RPBE//rev-vdW-DF2 run on the reaction Ru(cymene)(tmm)* → Ru(cymene)* + tmm* on Ru(0001) precovered with 7.5 NH per nm², 1.59 nm² cell, cymene: p-cymene, tmm: trimethylenemethane (remark: the layer has a lower arrangement that the search missed; the layer rearranges into a lower form than its reference; only an estimate, as no saddle converged) finished: energy of the transition state relative to the gas-phase reactant = 4.17 eV